Computed values

HSE06 on r²SCAN geometries gives the intrinsic SF on (111) in silicon carbide (SiC) (F4̄3m, No. 216) (under 3% compressive strain along the plane's normal, counting the work against that constant stress, repeated every 49 Å) (remark: not checked against measurements) a computed band gap of the perfect crystal of 1.979 eV.